DFT results

[PBE0-D3(BJ)] the gas-phase reaction Sn(tBu)(NMe2)3 + H2O → Sn(tBu)(NMe2)2(OH) + HNMe2 (remark: not checked against measurements; the reactants first form a complex; the barrier from the reactants' complex may be much higher): enthalpy of activation, ΔH‡, at T = 298 K for a single step, with separated reactants as the zero of enthalpy = -9.4 kJ mol⁻¹, entropy of activation at 298 K and 1 bar (elementary step, from separated reactants) = -168 J/(mol K)
[LAK on r²SCAN geometries] amorphous In-Ga-Zn oxide (In:Ga:Zn = 1:1:4), Zn atom (neighbours O at 1.97, 1.98, 1.99 and 2.01 Å; nearest metal Ga at 2.83 Å; 5.25 Å from the defect) at an O vacancy holding one H (charge 0; as H on metal; the missing O was bonded to 4 Zn; nearest metals Zn at 1.5 Å, Zn at 2.3 Å, Zn at 2.9 Å, Zn at 3.1 Å and Zn at 3.2 Å) (remark: a learned potential made the glass; it may ionize in a larger cell; this form is never the stable one in HSE06): l = 0 component of the spin population in the atom's PAW augmentation sphere = 0.006 electrons, α minus β p-electron population in the atom's PAW sphere = 0.003 electrons, d spin density integrated over the atom's PAW sphere = 0.000 electrons